At the PBEsol level, Cs2PuBr3Cl3 (space group P1) shows a longitudinal speed of sound in a polycrystal of 1.991 km/s, a transverse speed of sound in a polycrystal of 1.030 km/s and an elastic Debye temperature of 106.0 K.